compound & symmetry & method & result \\
\hline
rhombohedral ScZr3Ni8 & R3m & DFT-r2SCAN & average QTAIM charge of Sc 1.49 e; average QTAIM charge of Zr 1.44 e; average QTAIM charge of Ni -0.73 e \\
tetragonal Ba2Pd4PtBi3 & P-4m2 & r²SCAN+rVV10 & absorption cross section per particle volume (C_abs/V) for a small sphere immersed in water, 400 to 700 nm 25 μm²/μm³; absorption cross section per particle volume (C_abs/V) for a small sphere immersed in water, 700 to 1350 nm 8.8 μm²/μm³ \\
C15H18N2O & P-1 & r²SCAN+rVV10 shifted to the HSE06 gap & n (λ = 589 nm, E at 46° to a) 1.59; index of refraction at 589 nm for light polarized almost perpendicular to the ac-plane 1.85; n at 589 nm along the indicatrix axis 42° from the crystallographic c axis 2.02 \\
BaIn4Sn2 & P42/mnm & DFT-r2SCAN & absorption cross section per particle volume (C_abs/V) for a small sphere immersed in water, 400 to 700 nm 11 μm²/μm³; absorption cross section per particle volume (C_abs/V) for a small sphere immersed in water, 700 to 1350 nm 2.5 μm²/μm³ \\
rhombohedral Li2PaPuO6 & R-3 & DFT-r2SCAN & atomic volume 12.8 A^3/atom \\
tetragonal Hf2NiZn & P4/mmm & DFT-r2SCAN & net magnetic moment μ 0.00 μB per atom \\
tetragonal La2YRh4Sb3 & P-4m2 & DFT-r2SCAN & mean Bader atomic volume of lanthanum 22.9 Å³; mean Bader atomic volume of yttrium 15.6 Å³; mean Bader atomic volume of rhodium 22.6 Å³; mean Bader atomic volume of antimony 23.9 Å³ \\
monoclinic La8CoIr2 & C2/m & DFT-r2SCAN & intraband plasma frequency 2.01 eV; RMS Fermi velocity 2.60 ×10⁵ m/s; ρ0 × λ 33.6 ×10⁻¹⁶ Ω m²; smallest intraband plasma frequency 1.85 eV; Drude plasma energy (maximum over directions) 2.09 eV; ρλ product along the best axis 30.9 ×10⁻¹⁶ Ω m² \\